{"compound": "HCO_ads on molybdenum (321)", "method": "optB88-vdW//rev-vdW-DF2", "remark": "the same calculation in rev-vdW-DF2 missed its lab check", "formation energy w.r.t. CH4(g) + H2O(g) + H2(g) [eV]": 0.16}
{"compound": "one Cl atom replacing one O atom in a-InGaZnO4 at a reduced density of 4.75 g/cm³", "system": "threefold O site in the pristine host with Ga at 1.82 Å and In at 2.06 and 2.11 Å, EF = EC, ½Cl2 and ½O2 as references", "method": "HSE06", "remark": "a learned potential made the glass; not checked against measurements; one site in one model; the ion has left its site, so it's more like an interstitial near a neutral vacancy", "ΔEf (charge -1) [eV]": 2.08}